Simulation summary

At the PET-OMAD-S+D3(BJ) (machine-learned potential) level, CuYCaTe3 (space group P2_1/m) shows a shear modulus (Hill average) of 20.16 GPa, a Young's modulus (Hill average) of 52.74 GPa, a Poisson's ratio (Hill average) of 0.308, a longitudinal speed of sound in a polycrystal of 3.479 km/s, a transverse speed of sound in a polycrystal of 1.833 km/s and an elastic Debye temperature of 204.6 K.
At the PET-MAD-S 1.6 (machine-learned potential) level, Ga substituting for Si (6-fold site) in SrAu3Si2 (space group P-1) (1 in 8) shows a substitution energy of -0.36 eV.